Compound	Symmetry	Method	Remark	Debye temperature from elastic constants [K]
IrAl<sub>2</sub>	Immm, #71	hybrid DFT (HSE06)	-	505.1
SrPtSO6	P312	BEEF-vdW	-	417.5
CdInPSe	R3m	DFT (r2SCAN)	-	240.9
Ca<sub>2</sub>HfTiSb<sub>4</sub>	P2/m, #10	DFT (PBEsol)	-	244.0
TiFe<sub>4</sub>Au	F-43m, #216	DFT (PBEsol)	doubtful	448.8
Rb4SSe	R-3m	rVV10	-	145.0
MgPd<sub>2</sub>Ga	P4/mmm, #123	DFT (PBEsol)	-	292.1
TaNbN2	Fmmm	PET-OMAD-S (machine-learned potential)	-	563.4
Ca<sub>4</sub>PAsI<sub>2</sub>	P2/m, #10	DFT (r2SCAN)	-	266.4
MoPd<sub>3</sub>	Pmmn, #59	DFT (r2SCAN)	-	361.4
RaSrF<sub>2</sub>	R-3m, #166	DFT (PBEsol)	-	186.6
MgZn<sub>4</sub>STe<sub>4</sub>	I-4, #82	DFT (PBEsol)	-	229.9
PbHg<sub>2</sub>MgTe<sub>2</sub>S<sub>2</sub>	C2, #5	DFT (r2SCAN)	-	124.7
Zn2GeTe4	I-4	HSEsol	-	213.6
AlIn<sub>3</sub>O<sub>4</sub>F<sub>4</sub>	P3m1, #156	DFT (PBEsol)	-	365.0
RbBrCl2	R-3m	DFT (PBEsol)	-	144.3
TaNb<sub>2</sub>Au<sub>6</sub>In<sub>3</sub>	Cmmm, #65	DFT (PBEsol)	-	200.9
AgCuZnSiS4	I-4	HSE03+SOC	-	322.5
CsClI<sub>6</sub>	R-3m, #166	DFT (LDA)	-	113.7
VGaRu<sub>2</sub>	P4/mmm, #123	HSE12s	-	534.7
YScPd<sub>2</sub>	Fm-3m, #225	DFT (PBEsol)	-	251.8
IrPt	P4/nmm, #129	DFT (PBEsol)	-	346.4
CsLiCdSe2	I-4m2	DFT (PBEsol)	-	191.2
Y<sub>2</sub>TiAlC	P4/mmm, #123	PET-OMAD-S (machine-learned potential)	-	480.5